Simulation summary

crystal & symmetry & case & functional & lowest optical phonon at the zone centre (negative if imaginary) [cm⁻¹] \\
\hline
hcp Pd & P63/mmc & +1% biaxial strain in the (10-10) plane & PET-OMAD-S (machine-learned potential) & 69.48 \\